Calculated properties

Formula	System	Method	Remark	Result
the gas-phase insertion SiH3N(CH3)2 + SiHCl → CH3N(CH3)SiH2SiH2Cl	-	CCSD(T)//ωB97X-D3(BJ)	the same calculation in ωB97M-V missed its lab check on activation energies	ΔH‡ (298 K, singlet path, vs. separated reactants) -24.4 kJ/mol
protolytic elimination of HF from SiF2I2 + HI to form SiFI3 in the gas phase	-	CCSD(T)//ωB97X-D3(BJ)	the same calculation in ωB97M-V missed its lab check on activation energies; its basis overbinds saddles with such heavy atoms, so the barrier is probably too low	ΔH‡ (298 K, singlet path, vs. separated reactants) 178.8 kJ/mol
protolytic elimination of CH4 from Si(CH3)3(NH2) + NH3 to form Si(CH3)2(NH2)2 in the gas phase	-	PBE0-D3(BJ)//ωB97X-D3(BJ)	the same calculation in ωB97M-V missed its lab check on activation energies	ΔH‡ (298 K, singlet path, vs. separated reactants) 181.8 kJ/mol
gas-phase abstraction Rh(EtCp)(chd) + Br → Rh(cyclo[CH2CHCHCHCHCH])(EtCp) + HBr	chd: 1,3-cyclohexadiene	r2SCAN-D4//ωB97X-D3(BJ)	the same calculation in ωB97M-V missed its lab check on activation energies; the saddle lies below the separated products	Δ‡H at 298 K (doublet PES, referenced to separated reactants) -61.3 kJ/mol
gas-phase silylation Rh(MeCp)(chd) + SiH4 → Rh(SiH3)(chd) + MeCpH	MeCpH: 1-methylcyclopentadiene, chd: 1,3-cyclohexadiene	PBE0-D3(BJ)//ωB97X-D3(BJ)	not checked against measurements; the saddle lies below the separated products; part of the path wasn't followed, so the barrier may be higher; a far lower saddle may exist	ΔH‡ (298 K, singlet path, vs. separated reactants) 106.5 kJ/mol
gas-phase allyl/chloride exchange between (C5H5)Ni(C3H5) and BCl3, forming (C5H5)NiCl and BCl2CH2CHCH2	-	PBE0-D3(BJ)//ωB97X-D3(BJ)	not checked against measurements	activation enthalpy at 298 K relative to the separated reactants on the triplet surface 64.2 kJ/mol
gas-phase reaction Ir(hfac)(CO)2 + HI → IrH(hfac)I(CO)2	hfac: hexafluoroacetylacetonate	PBE0-D3(BJ)//ωB97X-D3(BJ)	the same calculation in ωB97M-V missed its lab check on activation energies	ΔH‡ (298 K, singlet path, vs. separated reactants) 17.6 kJ/mol
gas-phase reaction Ru(C2H5)Cp(CO)2 + Si(CH3)(OSiH3)3 → Ru(CH3)Cp(CO)2 + Si(OSiH3)3(CH2CH3)	second reactant: a molecular model of a methyl; surface modeled: a low-k organosilicate	r2SCAN-D4//ωB97X-D3(BJ)	not checked against measurements; part of the path wasn't followed, so the barrier may be higher	ΔH‡ (298 K, singlet path, vs. separated reactants) 270.6 kJ/mol
the gas-phase protolysis WO2(CH3O)Cl + CH3OH → WO2(CH3O)2 + HCl	-	CCSD(T)//ωB97X-D3(BJ)	the same calculation in ωB97M-V missed its lab check on activation energies; its basis overbinds saddles with such heavy atoms, so the barrier is probably too low	ΔH‡ (298 K, singlet path, vs. separated reactants) 15.3 kJ/mol
protolytic elimination of CH4 from B(CH3)(OH)2 + H2O to form B(OH)3 in the gas phase	-	r2SCAN-D4//ωB97X-D3(BJ)	the same calculation in ωB97M-V missed its lab check on activation energies	ΔH‡ (298 K, singlet path, vs. separated reactants) 130.4 kJ/mol
protolytic elimination of HCl from WCl2I3 + HI to form WClI4 in the gas phase	-	r2SCAN-D4//ωB97X-D3(BJ)	the same calculation in ωB97M-V missed its lab check on activation energies; strong spin-orbit coupling is left out	Δ‡H at 298 K (doublet PES, referenced to separated reactants) 13.4 kJ/mol
reaction Mo(N(CH3)2)4(g) + Si2H6(g) → Mo(N(CH3)2)3(SiH3)(g) + SiH3N(CH3)2(g)	-	PBE0-D3(BJ)//ωB97X-D3(BJ)	not checked against measurements	ΔH‡ (298 K, singlet path, vs. separated reactants) 64.2 kJ/mol
gas-phase insertion Ni(tmeda)Cl2 + SiF2 → Ni(SiClF2)(tmeda)Cl	tmeda: tetramethylethylenediamine	ωB97M-V//ωB97X-D3(BJ)	this method missed its lab check on activation energies; spin-contaminated	ΔH‡ (298 K, singlet path, vs. separated reactants) 31.1 kJ/mol
protolytic elimination of C2H6 from GaH(C2H5)2 + H2 to form GaH2(C2H5) in the gas phase	-	PW6B95-D3(BJ)//ωB97X-D3(BJ)	the same calculation in ωB97M-V missed its lab check on activation energies	ΔH‡ (298 K, singlet path, vs. separated reactants) 123.5 kJ/mol
protolytic elimination of HF from Pt(NH2)2F4 + NH3 to form Pt(NH2)3F3 in the gas phase	-	ωB97M-V//ωB97X-D3(BJ)	this method missed its lab check on activation energies; spin-contaminated; a species has a lower, rearranged form; part of the path wasn't followed, so the barrier may be higher	ΔH‡ (298 K, singlet path, vs. separated reactants) 75.8 kJ/mol
the gas-phase oxidative addition IrH(PF3)3 + SiH2Cl2 → IrH(SiH2Cl)Cl(PF3)3	-	PBE0-D3(BJ)//ωB97X-D3(BJ)	the same calculation in ωB97M-V missed its lab check on activation energies	ΔH‡ (298 K, singlet path, vs. separated reactants) 6.4 kJ/mol
gas-phase addition WO2Cl2 + SiH3N(CH3)2 → WO(N(CH3)2)(SiH3O)Cl2	-	PW6B95-D3(BJ)//ωB97X-D3(BJ)	not checked against measurements	ΔH‡ (298 K, singlet path, vs. separated reactants) -19.6 kJ/mol
metathesis reaction WH(CH3)5 + AlH3 → WH2(CH3)4 + AlH2(CH3) in the gas phase	-	PW6B95-D3(BJ)//ωB97X-D3(BJ)	not checked against measurements; the saddle lies below the separated products	ΔH‡ (298 K, singlet path, vs. separated reactants) -127.9 kJ/mol
gas-phase ligand-exchange pathway from SiH3N(CH3)2 + In(CH3)3 to SiH2(CH3)(N(CH3)2) + InH(CH3)2	-	PW6B95-D3(BJ)//ωB97X-D3(BJ)	not checked against measurements	ΔH‡ (298 K, singlet path, vs. separated reactants) 77.7 kJ/mol
formation of Zn(CH2)(CH3) and OH from Zn(CH3)2 and a free O atom via gas-phase abstraction	-	ωB97M-V//ωB97X-D3(BJ)	this method missed its lab check on activation energies; the saddle lies below the separated products	activation enthalpy at 298 K relative to the separated reactants on the triplet surface -49.6 kJ/mol
gas-phase protolysis Pt(MeCp)(CH3)3 + CH3C(O)OH → Pt(CH3C(O)O)(MeCp)(CH3)2 + CH4	-	ωB97M-V//ωB97X-D3(BJ)	this method missed its lab check on activation energies	ΔH‡ (298 K, singlet path, vs. separated reactants) 121.6 kJ/mol
gas-phase insertion MoHCp(CO)3 + SiCl2 → Mo(SiHCl2)Cp(CO)3	-	PW6B95-D3(BJ)//ωB97X-D3(BJ)	the same calculation in ωB97M-V missed its lab check on activation energies	ΔH‡ (298 K, singlet path, vs. separated reactants) 23.9 kJ/mol
the gas-phase ligand exchange HfH3(CH3O) + SiH4 → HfH4 + SiH3OCH3	-	PBE0-D3(BJ)//ωB97X-D3(BJ)	not checked against measurements; the saddle lies below the separated products	ΔH‡ (298 K, singlet path, vs. separated reactants) 64.5 kJ/mol
the gas-phase ligand exchange SnH2Cl2 + BH3 → SnH3Cl + BH2Cl	-	PBE0-D3(BJ)//ωB97X-D3(BJ)	not checked against measurements	ΔH‡ (298 K, singlet path, vs. separated reactants) -16.2 kJ/mol